r2SCAN predicts that an O atom (bonded to 1 Ga and 3 Zn; 3.94 Å from the defect) at interstitial H (charge +1; as a hydroxyl; nearest metals Ga at 2.3 Å, Zn at 2.5 Å, Zn at 2.6 Å, Ga at 2.6 Å and Zn at 2.8 Å) in amorphous InGaZnO4 (cooled at 270 K/ps) (remark: not checked against measurements; a learned potential made the glass; includes a lasting rearrangement of the glass; without the cell's charged background, about 0.2 eV higher per unit of positive charge; with the core hole its sign may differ) has an initial-state O 1s binding-energy shift (relative to its element's mean in the defect-free film) of 0.29 eV and an initial-state O 1s binding-energy shift (relative to the same atom without the defect) of 0.03 eV.